Q: What does HSE06 on r2SCAN geometries give for an O atom (bonded to 1 In, 1 Ga and 2 Zn; 2.99 Å from the defect) at an O vacancy holding two H (charge 0; as two H on metals; the missing O was bonded to 2 In and 1 Zn; nearest metals Zn at 2.0 Å, In at 2.1 Å, Zn at 2.9 Å, In at 3.1 Å and Zn at 3.4 Å) in amorphous In-Ga-Zn oxide (In:Ga:Zn = 2:1:2) (remark: such values missed their lab check; a learned potential made the glass; includes a lasting rearrangement of the glass)?
A: The quadrupole coupling C_Q of ¹⁷O is -1.31 MHz.

Task: estimate the harmonic transition-state theory on rev-vdW-DF2 result for IrF$_{6}$* → IrF$_{5}$* + F* on Ir(211) precovered with 11.0 F/nm² (cell cross-section 1.09 nm^2) (remark: this method missed its lab check on clean surfaces' barriers; the layer rearranges into a higher form than its reference, and a lower one may exist; the barrier may be too high, as the path starts above the reactants' lowest state; a lower path, on which other bonds change too, may exist; may be too fast, as any rise to the separated fragments isn't counted).
Answer: log10 of the forward rate constant in s⁻¹ (200 °C) 3.5, log10 of the forward rate constant in s⁻¹ (300 °C) 5.1 and log10 of the forward rate constant in s⁻¹ (400 °C) 6.3

Task: estimate the optB88-vdW on rev-vdW-DF2 geometries result for an ordered monolayer of the amine C6H7N (R-NH2 → RNH2*, R = phenyl) on bare Al(111) (4.84 molecules per nm², 2 per cell) (remark: not checked against measurements; noisy by about 0.05 eV).
Answer: work function of the uncoated surface 4.21 eV

Q: What does ωB97M-V/C-PCM//B3LYP-D4 give for the aqueous cleavage of the Si-O bond of SiH2(SiH3)-OH (a cluster model of silicon) by OH⁻ (1 M etchant, 3 more waters treated explicitly, associative channel) (remark: this method missed its lab check)?
A: The Gibbs energy barrier at 25 °C (largest rise from the reactants or any minimum reached first) is 48.1 kJ/mol and the log10 of the Eyring rate per bond in s⁻¹ (25 °C, 1 mol/L of etchant) is 4.4.

Task: estimate the rev-vdW-DF2 result for the reaction Ru(CH2C(CH)CH2)(CO)3* → Ru(CO)3* + CH2C(CH)CH2* on Ru(0001) precovered with 12.6 O per nm² (cell cross-section 1.59 nm^2) (remark: this method missed its lab check on clean surfaces' barriers; the barrier may be too high, as the path starts above the reactants' lowest state).
Answer: activation barrier from the adsorbed reactant 1.17 eV and reverse activation barrier from the separately adsorbed products 2.02 eV

Task: estimate the DFT-HSE06 result for Ba on Hf's site next to a vacancy of O in monoclinic HfO2 [P21/c] (charge -1, spin 1/2, on the O site with 3 Hf at a mean 2.08 Å, about C1 symmetry, nucleus: Hf with 6 O at 1.99 to 2.24 Å, 3.59 Å from the atom with the most spin) (remark: hardly checked against measurements for such a metal; the orbital term is left out, and may be large; the isotropic part lacks core polarization).
Answer: isotropic ¹⁷⁷Hf hyperfine coupling a 128 MHz and axial ¹⁷⁷Hf hyperfine coupling b (A∥ = a + 2b) 11.9 MHz

Q: What does RPBE on rescaled rev-vdW-DF2 geometries give for subsurface interstitial P under the Si/Ti-terminated C54-TiSi2(131) surface (axes a < b < c, 1.4 P atoms/nm², most stable site up to 2.15 Å deep) (remark: the same calculation in rev-vdW-DF2 missed its lab check on pure metals; a host atom moved far off its site; metastable, as a structure with a displaced host atom lies over 1 eV lower)?
A: The absorption energy (P taken from gaseous PH3 minus 3/2 H2, negative if exothermic) is 2.39 eV and the energy relative to P on the surface is 3.75 eV.

Q: What does PBEsol on HSE06 geometries give for a vanadium-on-B substitution in c-boron nitride (charge 0, spin 1, about Td symmetry, nucleus: N with 4 B at 1.54 to 1.57 Å, 3.98 Å from the atom with the most spin, mean of 12 alike)?
A: The isotropic ¹⁴N hyperfine coupling a is 0.53 MHz, the axial ¹⁴N hyperfine coupling b (A∥ = a + 2b) is 0.10 MHz, the quadrupole coupling eQVzz/h of ¹⁴N is -0.34 MHz and the net spin on the atom (in its Voronoi cell) is 0.001 electrons.